Calculated properties

Compound & Space group & System & Method & Remark & Result \\
\hline
PNO & P3$_{2}$, #145 & - & r²SCAN0 & - & computed direct gap E$_{g}$,dir 8.690 eV \\
Y4ZrAl5 & P4/mmm & - & PET-OMat-S (machine-learned potential) & - & cell volume per atom 22.6 A^3/atom \\
triclinic BiLi$_{2}$RbBr$_{3}$Cl$_{3}$ & P1 & (100) plane strained biaxially by +1%, remaining dimensions unchanged & HSE06 hybrid DFT & - & computed direct gap E$_{g}$,dir 4.555 eV \\
Ba2AuN & R3m & - & DFT (PBEsol) & - & cell volume per atom 27.0 A^3/atom \\
LiCuInAlTe$_{4}$ & I$\bar{4}$, #82 & +3% [110] uniaxial strain, lateral dimensions fixed & HSE06 hybrid DFT & - & computed energy gap 1.96 eV \\
InGa3Al3Sb7 & R3m & - & DFT (PBEsol) & - & bulk elastic modulus 51 GPa \\
Au2In2BiSb & R3m & - & SevenNet-l3i5 (machine-learned potential) & without LO-TO splitting & highest optical phonon frequency at Γ 119 cm⁻¹ \\
InBi$_{3}$Sb$_{4}$O$_{12}$ & P1, #1 & - & DFT (PBEsol) & - & arithmetic mean of the Voigt and Reuss shear moduli 22.19 GPa; polycrystalline Young's modulus (Hill) 51.20 GPa; highest Gamma-point phonon wavenumber of the calculated cell 662.9 cm⁻¹; ν (Hill average) 0.153; v$_{L}$ (polycrystal) 2.775 km s⁻¹; shear sound speed (polycrystalline) 1.775 km s⁻¹ \\